First-principles data

Formula & Case & Method & Remark & Result \\
\hline
amorphous Ga2O3 & O atom (bonded to 3 Ga at 1.86 to 2.05 Å), defect-free, quenched sample 3 & HSE06 on r2SCAN geometries & such values missed their lab check; a learned potential made the glass & quadrupole coupling C_Q of ¹⁷O 6.62 MHz \\
low-density a-InGaZnO$_{4}$ (ρ = 5.53 g/cm³) & O atom (bonded to 1 In, 1 Ga and 1 Zn; 2.64 Å from the defect) at an O vacancy (charge +2; the missing O was bonded to 2 In, 1 Ga and 1 Zn; nearest metals Ga at 2.0 Å, Zn at 2.0 Å, In at 2.2 Å, In at 2.7 Å and In at 2.8 Å) & r²SCAN & such values missed their lab check; a learned potential made the glass & quadrupole coupling C_Q of ¹⁷O 5.76 MHz; field-gradient asymmetry η 0.34 \\
amorphous indium gallium oxide with an atomic In:Ga ratio of 1:1 & O atom (bonded to 1 In and 2 Ga at 1.87 to 2.02 Å), quenched, defect-free, sample ID 3 & HSE06 on r2SCAN geometries & such values missed their lab check; a learned potential made the glass & quadrupole coupling C_Q of ¹⁷O 5.28 MHz \\
amorphous multicomponent oxide with In, Ga and Zn cations in a mole ratio of 1:3:6 & O atom (bonded to 1 Ga and 3 Zn; 3.04 Å from the defect) at an O vacancy holding one H (charge -1; as H on metal; the missing O was bonded to 2 Ga and 2 Zn; nearest metals Ga at 1.8 Å, Ga at 2.2 Å, Zn at 2.4 Å, Zn at 2.6 Å and Zn at 2.9 Å) & HSE06 on r2SCAN geometries & such values missed their lab check; a learned potential made the glass; metals trap two of the electrons, and in HSE06 such forms are almost never as stable as charge +1 & quadrupole coupling C_Q of ¹⁷O -2.71 MHz \\
amorphous multicomponent oxide with In, Ga and Zn cations in a mole ratio of 2:1:2 & O atom (bonded to 1 In, 1 Ga and 2 Zn; 2.52 Å from the defect) at an O vacancy holding one H (charge -1; as H on metal; the missing O was bonded to 2 In and 2 Zn; nearest metals Zn at 2.0 Å, In at 2.1 Å, In at 2.3 Å, Zn at 2.4 Å and Ga at 2.7 Å) & LAK on r2SCAN geometries & such values missed their lab check; a learned potential made the glass; it may ionize in a larger cell; metals trap two of the electrons, and in HSE06 such forms are almost never as stable as charge +1 & quadrupole coupling C_Q of ¹⁷O 2.59 MHz \\
amorphous indium zinc oxide with an atomic In:Zn ratio of 1:5 & O atom (bonded to 1 In and 3 Zn; 3.18 Å from the defect) at interstitial H (charge -1; as a hydroxyl; nearest metals Zn at 2.3 Å, Zn at 2.3 Å, In at 2.5 Å, Zn at 2.6 Å and Zn at 2.6 Å) & r²SCAN & such values missed their lab check; a learned potential made the glass; it may ionize in a larger cell; metals trap two of the electrons, and in HSE06 such forms are almost never as stable as charge +1; includes a lasting rearrangement of the glass & quadrupole coupling C_Q of ¹⁷O 2.50 MHz; field-gradient asymmetry η 0.80 \\
amorphous multicomponent oxide with In, Ga and Zn cations in a mole ratio of 2:1:1 & O atom (bonded to 1 In and 4 Zn; 3.73 Å from the defect) at an O vacancy (charge 0; the missing O was bonded to 2 In and 1 Ga; nearest metals Ga at 1.6 Å, In at 1.9 Å, In at 2.6 Å, Zn at 2.7 Å and Zn at 2.9 Å) & HSE06 on r2SCAN geometries & such values missed their lab check; a learned potential made the glass & quadrupole coupling C_Q of ¹⁷O 1.48 MHz \\
amorphous In-Zn oxide (In:Zn = 2:1) & O atom (bonded to 4 In at 2.15 to 2.22 Å), defect-free, quenched sample 2 & LAK on r2SCAN geometries & such values missed their lab check; a learned potential made the glass; the sign means little, as η is near 1 & quadrupole coupling C_Q of ¹⁷O -1.90 MHz \\